{"compound": "CrPt2Sn", "space_group": "No. 225", "method": "DFT (r2SCAN)", "remark": "not the ground state", "formation energy [eV/atom]": -0.3}
{"compound": "Ga3PAsSb", "space_group": "P3m1", "method": "PBEsol+D3(BJ)", "formation energy [eV/atom]": -0.2}
{"compound": "Ta4P5", "space_group": "No. 87", "method": "SOGGA", "remark": "doubtful: it includes the strain energy of another functional's geometry", "formation energy [eV/atom]": -0.6}
{"compound": "LiNbPtZn", "space_group": "No. 216", "method": "LAK", "formation energy [eV/atom]": -0.5}
{"compound": "Mg4TiAg5", "space_group": "No. 123", "method": "PET-OMat-S (machine-learned potential)", "remark": "doubtful: it relaxed to a cell whose proportions differ from the given one's by over 8%", "formation energy [eV/atom]": -0.2}
{"compound": "ErAuCu4", "space_group": "F-43m", "method": "DFT (r2SCAN)", "formation energy [eV/atom]": -0.4}
{"compound": "SnSb2Se2Te2", "space_group": "No. 119", "method": "DFT-PBEsol", "formation energy [eV/atom]": -0.1}
{"compound": "CsLiZrF6", "space_group": "No. 163", "method": "TPSS", "remark": "doubtful: it includes the strain energy of another functional's geometry", "formation energy [eV/atom]": -3.4}